Formula & Space group & Method & Remark & Alloy formation enthalpy from the P2/m parent compounds AcLaTl$_2$Se$_4$ and AcLaTl$_2$Te$_4$ [meV atom⁻¹] \\
\hline
AcLaTl$_2$Te$_2$Se$_2$ & P2/m, No. 10 & LDA & doubtful: it includes the strain energy of another functional's geometry & 33.90 \\